First-principles data

Within sX-LDA, a (100)-oriented surface of orthorhombic Al3 Ir1 (space group Pnma, orthorhombic) (thickness t = 10.6 Å) is found to have a calculated band gap of 0.0 eV.
Within r²SCAN, a neutral Ga vacancy defect (site 3 of 3) in monoclinic ordered Ga₀.₅Al₀.₅P₀.₂₅As₀.₇₅ (space group Cm, monoclinic) (pure-element reservoirs, 32-atom supercell) is found to have a formation energy of 4.2 eV.
monoclinic Pt6 Rh2 Ru1 (space group C2/m, monoclinic) was studied in HSE06, where its density of states within about 0.2 eV of the Fermi level equals 1.013 states/eV per atom.
Within HSE12, a (010)-oriented surface of monoclinic In1 Se3 Y1 (space group P2₁/m, monoclinic) (thickness t = 4.1 Å) is found to have a calculated smallest direct gap of 2.942 eV.
Within PBEsol, monoclinic Ca1 Mg11 Pd1 (space group C2/m, monoclinic) is found to have a density of states within about 0.4 eV of the Fermi level of 0.474 states/eV per atom.
tetragonal C1 Co1 Mg1 Ni2 (space group P4/mmm, tetragonal) was studied in LDA, where its density of states within about 0.4 eV of the Fermi level equals 0.651 states/eV per atom.
monoclinic Al1 C4 Ti1 V2 (space group C2/m, monoclinic) was studied in HSEsol, where its density of states within about 0.2 eV of the Fermi level equals 0.212 states/eV per atom.
Within PBEsol, a (100)-oriented surface of orthorhombic Co3 Si1 (space group Cmcm, orthorhombic) (thickness t = 9.3 Å) is found to have a density of states within about 0.2 eV of the Fermi level of 1.033 states/eV per atom, a spin polarisation near the Fermi level of -45.90 % and a largest spin moment on one atom of 1.485 μB.
Within HSE06, Rh substituting for Ga in wurtzite GaN (space group P63mc) (1 in 18) (remark: doubtful: it includes the strain energy of another functional's geometry) is found to have a substitution energy of 4.8 eV.
Within LDA+U, monoclinic Br2 Co1 Rh1 Te2 (space group Pm, monoclinic) is found to have a mean electron effective mass of 0.43 electron masses.
A neutral Pt vacancy (next to 12 Pt) in Pt7Sn (space group Fm-3m) (32-atom cell, Pt-rich) was studied in HSE06 (remark: doubtful: it includes the strain energy of another functional's geometry), where its formation energy equals 1.3 eV.
tetragonal Ge2 Nb1 Sc2 Ti1 (space group P4̄m2, tetragonal) was studied in MS1, where its density of states within about 0.4 eV of the Fermi level equals 0.694 states/eV per atom.
A 2D slab of trigonal In1 S3 Si1 (space group P3̄1m, trigonal) (2-layer) was studied in HSE06+D3, where its calculated smallest direct gap equals 2.927 eV.
A (010)-oriented surface of orthorhombic As3 Fe2 Ti4 (space group Amm2, orthorhombic) (thickness t = 22.1 Å) was studied in SOGGA (remark: doubtful), where its density of states within about 0.2 eV of the Fermi level equals 0.808 states/eV per atom, its spin polarisation near the Fermi level equals -22.07 % and its largest spin moment on one atom equals 2.584 μB.
A neutral Mn vacancy (site 1 of 2) in Mn3Si (space group Pmmn) (32-atom cell) was studied in r²SCAN (remark: doubtful: the cell may not be fully relaxed), where its mean outward shift of the defect site's first shell of neighbours equals -0.058 Å and its largest shift of a host atom equals 0.269 Å.
A (010)-oriented surface of monoclinic Al1 Ba2 Zn2 (space group C2/m, monoclinic) (thickness t = 7.4 Å) was studied in MACE-MPA-0 (machine-learned potential), where its surface energy equals 0.4 J/m².
Within r²SCAN+D3(BJ), HfTaSSe3 (space group Pm) is found to have a formation energy of -1.3 eV per atom.
monoclinic Cl6 Mg1 V2 (space group C2/m, monoclinic) was studied in SCAN+rVV10 (remark: not the ground state; doubtful: it includes the strain energy of another functional's geometry), where its formation energy equals -1.9 eV per atom.
Within HSE06, the (001) surface of Ta2Mo2C3 (space group C2/m) (5.2 Å film) (remark: doubtful: it includes the strain energy of another functional's geometry) is found to have a surface energy of 2.4 J/m².
YCoSn (space group Pnma) was studied in r²SCAN+rVV10, where its formation energy equals -0.5 eV per atom.
AuAg2 (space group Immm) was studied in HSE06 (remark: doubtful: it includes the strain energy of another functional's geometry), where its formation energy equals -0.1 eV per atom.
orthorhombic Al1 Cu2 Sc1 Se4 (space group Fmm2, orthorhombic) was studied in OFR2, where its calculated band gap equals 1.2 eV.
Within r²SCAN+rVV10, monoclinic Co6 Hf2 Si6 Zr1 (space group C2/m, monoclinic) is found to have a density of states within about 0.4 eV of the Fermi level of 0.475 states/eV per atom.
Within r²SCAN, a Sn-for-Al substitution in cubic Al1 Nb1 Ru2 (space group Fm3̄m, cubic) (on 1 of 8 sublattice sites) is found to have a density of states within about 0.4 eV of the Fermi level of 0.328 states/eV per atom.